DFT results

compound & symmetry & functional & remark & result \\
\hline
La2Al3Ge2 & C2/m & DFT (r2SCAN) & - & ΔH$_f$ -0.54 eV atom⁻¹ \\
PbPuSe$_4$Tl$_2$ & P2/m & r2SCAN+rVV10 & - & average volume per atom 29.7 Å^3/atom \\
Cr$_3$GaS$_5$ & P1 & DFT (r2SCAN) & - & first-order pressure coefficient of the electronic gap 11.0 meV/GPa; calculated hydrostatic deformation potential of the gap (dE_g/dlnV) -0.52 eV; d(log moment)/d(log volume) 0.30; modulus of hydrostatic compression 47.8 GPa \\
Au$_8$Cu$_3$Ga$_2$ & P2/m & DFT (r2SCAN) & - & DOS(E$_F$) 0.36 per eV per atom \\
CaO$_4$SnZn & Imma & DFT (r2SCAN) & - & elastic stiffness constant C$_{44}$ 55.9 GPa; elastic stiffness constant C$_{55}$ 51.8 GPa; elastic stiffness constant C$_{66}$ 8.1 GPa \\
AlCuSrZn & R3m & DFT (r2SCAN) & - & worst-axis ρ$_{0λ}$ 31.4 ×10⁻¹⁶ Ω m² \\
Sc2TaIr5B2 & P4/mbm & DFT (r2SCAN) & - & electron occupation of the 3d subshell per scandium atom 1.8; occupied Sc 3d band centre relative to E$_F$ -3.31 eV; electron occupation of the 5d subshell per tantalum atom 3.8; occupied Ta 5d band centre relative to E$_F$ -3.99 eV; electron occupation of the 5d subshell per iridium atom 7.9; occupied Ir 5d band centre relative to E$_F$ -3.90 eV \\
Y2Ni2Te & P-6m2 & DFT (r2SCAN) & - & Ni-projected spin moment magnitude from a calculation with spin-orbit coupling 0.42 μ_B; total spin moment M$_{spin}$ with spin–orbit coupling (SOC) 1.03 μB per formula unit \\
Li$_4$O$_4$Ta & I4/m & DFT (r2SCAN) & - & elastic stiffness constant C$_{16}$ -9.2 GPa \\
HfNi15Si4 & P4/mmm & DFT (r2SCAN) & - & worst-axis ρ$_{0λ}$ 44.2 ×10⁻¹⁶ Ω m² \\
Ge$_4$Pt$_2$Sr$_3$ & C2/m & DFT (r2SCAN) & - & density of states at the Fermi level with spin-orbit coupling 0.31 per eV per atom \\
Ca$_4$Sn$_2$Zn & R$\bar{3}$m & DFT (r2SCAN) & metallic, and in good metals electrons carry most of the heat & K/μ 1.33; longitudinal wave velocity 4.43 km s⁻¹; transverse acoustic velocity 2.71 km s⁻¹; average speed of sound 2.99 km s⁻¹; Debye temperature 285 K; lower limit of lattice thermal conductivity 0.56 W/mK \\
Ag3PdF7 & Cm & DFT (r2SCAN) & - & elastic stiffness constant C$_{44}$ 13.1 GPa; elastic stiffness constant C$_{55}$ 19.2 GPa; elastic stiffness constant C$_{66}$ 16.0 GPa; elastic stiffness constant C$_{15}$ 15.3 GPa; elastic stiffness constant C$_{25}$ -4.6 GPa; elastic stiffness constant C$_{35}$ 4.3 GPa \\
BaF$_4$ & R$\bar{3}$m & DFT (r2SCAN) & - & electron band mass 3.50 m_0 \\
CaAlCmO4 & I4mm & DFT (r2SCAN) & - & Cm spin moment magnitude (with SOC) 6.18 μ_B \\
BaO$_8$Se$_2$Zn & R$\bar{3}$ & DFT (r2SCAN) & - & n-type DOS effective mass 0.51 m_0; N$_C$ (300 K) 9.1e+18 per cm³; CB1–CB2 separation 1.31 eV; effective mass of holes 5.1 m_0; hole density-of-states effective mass 13 m_0; hole effective density of states (Nv) at 300 K 1.2e+21 per cm³ \\
Bi$_4$Sc$_5$Te & I4/m & r2SCAN+rVV10 & metallic, and in good metals electrons carry most of the heat & electronic thermal conductivity at 300 K from the Wiedemann–Franz law (r2SCAN) 30 W/mK; K/μ 1.70; longitudinal wave velocity 4.00 km s⁻¹; transverse acoustic velocity 2.30 km s⁻¹; average speed of sound 2.55 km s⁻¹; Debye temperature 255 K; lower limit of lattice thermal conductivity 0.54 W/mK \\
AuGaPdZn & F$\bar{4}$3m & DFT (r2SCAN) & - & plasma energy ħω_p 8.42 eV; Fermi velocity v$_F$ (rms) 12.0 ×10⁵ m/s; product of electrical resistivity ρ and carrier mean free path λ 8.37 ×10⁻¹⁶ Ω m² \\
BiNb3O9 & P21/m & GW (G0W0 from r2SCAN) & - & calculated band gap E$_g$ 3.57 eV \\
Cl$_2$Zr & P$\bar{1}$ & r2SCAN+rVV10 shifted to the HSE06 gap & - & RI at 589 nm (vibration direction 27° from a) 2.30; refractive index at 589 nm at 34° to the c axis 2.87; refractive index at 589 nm in a direction 52° from the b axis 3.25 \\
Li2PdPtH6 & R-3 & DFT (r2SCAN) & - & unscreened plasma energy of the conduction electrons 5.30 eV; lowest plasmon energy 4.08 eV; extent of the optically clear region above the plasmon energy 0.00 eV; solar absorptivity of the opaque material 37 %; visible light transmission (VLT) through a 10 nm film 27 %; spectral extent of optical hyperbolicity 0.00 eV \\
Cr$_2$NiO$_8$Sr & R$\bar{3}$ & r2SCAN+U & - & calculated smallest direct band-gap energy E$_g$,dir 2.60 eV \\
Ca4EuO(BO3)3 & Cm & DFT (r2SCAN) & - & electron band mass 41.00 m_0 \\
O$_{24}$P$_6$Sb$_3$Ti & R3 & r2SCAN+U & - & net magnetic moment μ 0.00 μ_B/atom \\